DFT results

Crystal  Space group  System  Theory  Highest spin magnetic moment among all atomic sites [μ_B]  Strain energy per atom [meV per atom]  Axial stress under uniaxial loading (tensile positive) [GPa]
HfTi2VO8  P2  +1% [010] uniaxial strain  DFT (LDA)  0.786  0.549  1.592